DFT results

According to PBE0-D3(BJ), the gas-phase reaction NiCl2(OMe2) → NiCl2 + Me2O has a Ni-O distance to the leaving ligand in the reactant of 2.020 Å, a total Wiberg-Mayer bond order to the leaving ligand of 0.21, a relaxed force constant of the bond that breaks of 104 N/m, a Bader charge on the leaving ligand in the reactant of 0.08 e and an electronic dissociation energy to unrelaxed fragments of 106 kJ/mol.